NbAl12 (Im-3) | AM05 | calculated band gap 0.0 eV